Within PBE+D3(BJ), Al$_4$AsPSb$_2$ (Pm, #6) (remark: doubtful: it includes the strain energy of another functional's geometry) is found to have an E$_{mix}$ (ref. Al$_2$AsSb and Al$_2$PSb, both R3m) of 1.488 meV per atom.